Crystal & Symmetry & Functional & Theoretical band gap [eV] \\
\hline
KCdInAs$_2$ & I$\bar{4}$m2, no. 119 & HSEsol & 0.5 \\
Fe2OBr4 & C2/m & r2SCAN+rVV10 & 1.5 \\